When a Mn-for-Ga substitution neighboring a H interstitial defect (Mn_Ga–H_i) in wurtzite gallium(III) nitride in P6_3mc (spin magnetic moments of 3 and 4 μB in charge states +2 and +1, respectively) is calculated with HSE06 (remark: the pair isn't bound at some charges; such energies were too low in their lab check), the vertical emission energy if radiative (electron capture at charge +2) is 2.19 eV and the vertical photoionization energy (hole release from charge +2) is 1.02 eV.
We ran r2SCAN on Si on C's site next to interstitial F in 4H-SiC in P63mc (on the quasi-cubic site of C, net spin 1 μB at charge +2 and 0 μB at charge +1, in a metastable form at charge +1) (remark: one charge is never the lowest (negative U); one charge would lose its carrier to a band; such energies were too low in their lab check) and found that its vertical emission energy if radiative (electron capture at charge +2) is 1.86 eV and its vertical photoionization energy (hole release from charge +2) is 0.75 eV.
When a C-for-O substitution neighboring a Si-for-Hf substitution (C_O–Si_Hf) in baddeleyite-type hafnia (O site with Hf coordination number 4 and average bond distance 2.20 Å, supercell moment 0 μB for charge +2, 1 μB for charge +1, metastable atomic arrangement for charge +2) is calculated with r2SCAN (remark: it has rearranged away from the named sites; one charge is never the lowest (negative U); the host also self-traps holes; such energies were too low in their lab check), the vertical emission energy if radiative (hole capture at charge +1) is 0.43 eV and the vertical photoionization energy (hole release from charge +2) is 2.76 eV.
When Y on Zr's site next to interstitial H in HfZrO4 in Pc (net spin 1 μB at charge +1 and 0 μB at charge 0, in a metastable form at charge 0) is calculated with HSE06 (remark: the same atoms are lower as another defect; such energies were too low in their lab check), the vertical emission energy if radiative (electron capture at charge +1) is 3.73 eV.
When N on the B site (N_B) in cubic boron nitride (spin magnetic moments of 0 and 1 μB in charge states +2 and +1, respectively) is calculated with DD-r2SCAN (remark: such values missed their lab check), the vertical emission energy if radiative (electron capture at charge +2) is 1.89 eV, the vertical photoionization energy (electron release from charge +1) is 6.45 eV, the vertical emission energy if radiative (hole capture at charge +1) is 0.23 eV and the vertical photoionization energy (hole release from charge +2) is 4.79 eV.
When substitutional Zn (Zn_C) in carbon in Fd-3m (spin magnetic moments of 1 and 0 μB in charge states -1 and -2, respectively) is calculated with DD-r2SCAN (remark: such values missed their lab check), the vertical emission energy if radiative (electron capture at charge -1) is 2.27 eV, the vertical photoionization energy (electron release from charge -2) is 2.60 eV, the vertical emission energy if radiative (hole capture at charge -2) is 2.99 eV and the vertical photoionization energy (hole release from charge -1) is 3.31 eV.
We ran DD-r2SCAN on Co on Al's site in alpha-Al2O3 in R-3c (net spin 0 μB at charge 0 and 1 μB at charge -1, in a metastable form at charge -1) (remark: a lower electronic state was found; such values missed their lab check) and found that its vertical emission energy if radiative (electron capture at charge 0) is 4.06 eV, its vertical photoionization energy (electron release from charge -1) is 7.45 eV, its vertical emission energy if radiative (hole capture at charge -1) is 2.70 eV and its vertical photoionization energy (hole release from charge 0) is 6.09 eV.
We ran HSE06 on a S-for-O substitution neighboring a Ga-site vacancy (S_O–V_Ga) in beta-gallium(III) oxide in C2/m (on a 4-coordinated Ga (⟨Ga–O⟩ = 1.84 Å) and a 4-coordinated O (⟨O–Ga⟩ = 2.01 Å), M = 1 μB (q = +2) and 0 μB (q = +1), metastable structure at q = +2, +1) (remark: it has rearranged away from the named sites; one charge is never the lowest (negative U); the same atoms are lower as another defect; such energies were too low in their lab check) and found that its vertical emission energy if radiative (electron capture at charge +2) is 1.21 eV and its vertical photoionization energy (electron release from charge +1) is 3.74 eV.
We ran HSE06 on substitutional In neighboring a Ni interstitial defect (In_Si–Ni_i) in diamond cubic silicon in Fd-3m (spin magnetic moments of 1 and 0 μB in charge states 0 and -1, respectively, metastable in charge state 0) (remark: such energies were too low in their lab check) and found that its vertical emission energy if radiative (electron capture at charge 0) is 0.78 eV, its vertical photoionization energy (electron release from charge -1) is 0.96 eV, its vertical emission energy if radiative (hole capture at charge -1) is 0.18 eV and its vertical photoionization energy (hole release from charge 0) is 0.36 eV.